First-principles data

Within r²SCAN, HfIr4Zn2Ga (P4/mmm) is found to have a shear modulus of 103 GPa, a Young's modulus of 269 GPa, a Poisson ratio of 0.31, a density of 16.4 g/cm³, a hydrostatic bulk modulus of 237 GPa and a universal anisotropy index of 0.29.

Within r²SCAN, Cr5Ga (Cmmm) is found to have a bulk over shear modulus of 0.97, a longitudinal sound speed of 6.20 km/s, a transverse sound speed of 4.09 km/s, a mean sound speed of 4.47 km/s, a Debye temperature of 562 K and a minimum lattice thermal conductivity of 1.4 W/(m K).

Mg2Ag8In (Imm2) was studied in r²SCAN, where its unscreened plasma energy of free electrons equals 6.87 eV, its lowest plasmon equals 7.33 eV, its plasmonic quality −ε1/ε2 at 633 nm equals 3.1, its sunlight absorbed by an opaque piece equals 16 %, its daylight through a 10 nm film equals 42 % and its width of hyperbolic range equals 0.00 eV.

Within r2SCAN+rVV10, BaLaBi (I4/mmm) is found to have a shear modulus of 16.9 GPa, a Young's modulus of 43.3 GPa, a Poisson ratio of 0.28, a density of 6.81 g/cm³, a hydrostatic bulk modulus of 32.8 GPa and a universal anisotropy index of 0.28.